First-principles data

r²SCAN+rVV10 gives tetragonal Hf2Ge(101) on top of trigonal BaMg2Bi2(0001) a shortest nearest-neighbour distance across the interface of 2.65 Å and a dipole potential step across the interface of 0.21 eV.
r²SCAN+rVV10 gives Pm-3m PbTiO3(100) on F-43m AlSb(100) a shortest nearest-neighbour distance across the interface of 1.83 Å.